gas-phase reaction SiH3(NEt2) → SiH2(NEt2) + H; r2SCAN-D4//PBE0-D3(BJ); bond dissociation enthalpy at 298 K 350.5 kJ/mol
the gas-phase reaction Al(NiPr2)3 → Al(NiPr2)2 + NiPr2; PBE0-D3(BJ) (remark: not checked against measurements); bond dissociation enthalpy at 298 K 342.8 kJ/mol; reaction entropy at 298 K and 1 bar 238 J/(mol K)
gas-phase reaction ZrCl3(OtBu) → ZrCl2(OtBu) + Cl; r2SCAN-D4//PBE0-D3(BJ) (remark: not checked against measurements); bond dissociation enthalpy at 298 K 490.8 kJ/mol
gas-phase reaction BH2(NEtMe) → BH(NEtMe) + H; ωB97M-V//PBE0-D3(BJ) (remark: not checked against measurements); bond dissociation enthalpy at 298 K 449.8 kJ/mol; Gibbs energy of reaction at 298 K and 1 bar 414 kJ/mol; Gibbs energy of reaction at 500 K and 1 bar 389 kJ/mol; Gibbs energy of reaction at 700 K and 1 bar 363 kJ/mol
the gas-phase reaction Ti(CF3)(OMe)3 → Ti(CF3)(OMe)2 + OMe; r2SCAN-D4//PBE0-D3(BJ) (remark: not checked against measurements; a species has a lower, rearranged form); bond dissociation enthalpy at 298 K 405.0 kJ/mol
gas-phase reaction GaMe(OMe)2 → Ga(OMe)2 + Me; ωB97M(2)//PBE0-D3(BJ) (remark: not checked against measurements); bond dissociation enthalpy at 298 K 325.5 kJ/mol
gas-phase reaction CuCp2 → CuCp + Cp; CCSD(T)//PBE0-D3(BJ) (remark: not checked against measurements; a large T1 diagnostic); bond dissociation enthalpy at 298 K 208.1 kJ/mol
gas-phase reaction AlCl2(StBu) → AlCl2 + StBu; ωB97M-V//PBE0-D3(BJ) (remark: not checked against measurements); bond dissociation enthalpy at 298 K 377.9 kJ/mol; Gibbs energy of reaction at 298 K and 1 bar 324 kJ/mol; Gibbs energy of reaction at 500 K and 1 bar 285 kJ/mol; Gibbs energy of reaction at 700 K and 1 bar 246 kJ/mol
gas-phase reaction InMe2(tBu) → InMe2 + tBu; PBE0-D3(BJ) (remark: not checked against measurements); bond dissociation enthalpy at 298 K 197.2 kJ/mol; reaction entropy at 298 K and 1 bar 174 J/(mol K)
the gas-phase reaction TiHCl3 → TiHCl2 + Cl; CCSD(T)//PBE0-D3(BJ); bond dissociation enthalpy at 298 K 409.9 kJ/mol
gas-phase reaction WHF5 → WF5 + H; r2SCAN-D4//PBE0-D3(BJ) (remark: not checked against measurements); bond dissociation enthalpy at 298 K 226.0 kJ/mol
gas-phase reaction Rh(EtCp)(C2H4)2 → Rh(C2H4)2 + EtCp; ωB97M-V//PBE0-D3(BJ) (remark: not checked against measurements; unsure, as CCSD(T) disagrees); bond dissociation enthalpy at 298 K 325.4 kJ/mol; Gibbs energy of reaction at 298 K and 1 bar 262 kJ/mol; Gibbs energy of reaction at 500 K and 1 bar 219 kJ/mol; Gibbs energy of reaction at 700 K and 1 bar 176 kJ/mol
the gas-phase reaction Ta(SiMe3)F4 → TaF4 + SiMe3; ωB97M(2)//PBE0-D3(BJ) (remark: not checked against measurements); bond dissociation enthalpy at 298 K 247.9 kJ/mol
gas-phase reaction Ta(GeH3)Cl4 → TaCl4 + GeH3; r2SCAN-D4//PBE0-D3(BJ) (remark: not checked against measurements); bond dissociation enthalpy at 298 K 169.3 kJ/mol
gas-phase reaction V(NtBu)I3 → V(NtBu)I2 + I; r2SCAN-D4//PBE0-D3(BJ); bond dissociation enthalpy at 298 K 234.8 kJ/mol
gas-phase reaction SiMe3(SiCl3) → SiMe3 + SiCl3; PBE0-D3(BJ); bond dissociation enthalpy at 298 K 335.5 kJ/mol; reaction entropy at 298 K and 1 bar 183 J/(mol K)